rhombohedral BeGaBO₄ [R3̄] | DFT-r2SCAN | fraction of the positive contribution to thermal expansion canceled by modes with negative Grüneisen parameters at 300 K (r2SCAN): 17 % | orientationally averaged coefficient of linear thermal expansion α_L at 300 K from fully quasiharmonic r²SCAN calculations: 2.8 ×10⁻⁶ K⁻¹
triclinic Tl₅VO₅ [P1] | r2SCAN+rVV10 | fraction of the positive contribution to thermal expansion canceled by modes with negative Grüneisen parameters at 300 K (r2SCAN): 0.00 %
cubic Dy₃Cu₃Sb₄ [I4̄3d] | DFT-r2SCAN | fraction of the positive contribution to thermal expansion canceled by modes with negative Grüneisen parameters at 300 K (r2SCAN): 0.00 % | orientationally averaged coefficient of linear thermal expansion α_L at 300 K from fully quasiharmonic r²SCAN calculations: 15.1 ×10⁻⁶ K⁻¹
tetragonal Re₄Al₃ [P4/nmm] | DFT-r2SCAN | fraction of the positive contribution to thermal expansion canceled by modes with negative Grüneisen parameters at 300 K (r2SCAN): 0.00 % | orientationally averaged coefficient of linear thermal expansion α_L at 300 K from fully quasiharmonic r²SCAN calculations: 6.1 ×10⁻⁶ K⁻¹
orthorhombic FeAlN₂ [Pna2₁] | DFT-r2SCAN | fraction of the positive contribution to thermal expansion canceled by modes with negative Grüneisen parameters at 300 K (r2SCAN): 9 %
Be2GeO4 [Pnma] | DFT-r2SCAN | fraction of the positive contribution to thermal expansion canceled by modes with negative Grüneisen parameters at 300 K (r2SCAN): 1 % | orientationally averaged coefficient of linear thermal expansion α_L at 300 K from fully quasiharmonic r²SCAN calculations: 4.8 ×10⁻⁶ K⁻¹
orthorhombic NiZn₂ [Pnma] | DFT-r2SCAN | fraction of the positive contribution to thermal expansion canceled by modes with negative Grüneisen parameters at 300 K (r2SCAN): 0.00 % | orientationally averaged coefficient of linear thermal expansion α_L at 300 K from fully quasiharmonic r²SCAN calculations: 18.2 ×10⁻⁶ K⁻¹
orthorhombic ScAsO₄ [Cmmm] | DFT-r2SCAN | fraction of the positive contribution to thermal expansion canceled by modes with negative Grüneisen parameters at 300 K (r2SCAN): 2 % | orientationally averaged coefficient of linear thermal expansion α_L at 300 K from fully quasiharmonic r²SCAN calculations: 6.3 ×10⁻⁶ K⁻¹
cubic Rb₆CaF₈ [Fm3̄m] | DFT-r2SCAN | fraction of the positive contribution to thermal expansion canceled by modes with negative Grüneisen parameters at 300 K (r2SCAN): 3 % | classical-limit thermal pressure coefficient (r2SCAN): 2.42 MPa/K
Sc3TiCo4 [Im-3m] | DFT-r2SCAN | fraction of the positive contribution to thermal expansion canceled by modes with negative Grüneisen parameters at 300 K (r2SCAN): 0.00 % | orientationally averaged coefficient of linear thermal expansion α_L at 300 K from fully quasiharmonic r²SCAN calculations: 10.5 ×10⁻⁶ K⁻¹ | r2SCAN-estimated thermal pressure coefficient αK_T at high temperature: 3.55 MPa/K